{"formula": "V2WO8", "sg": "C2", "xc": "r²SCAN with spin-orbit coupling", "valley splitting at the valence band maximum (r2SCAN) [meV]": 0.000}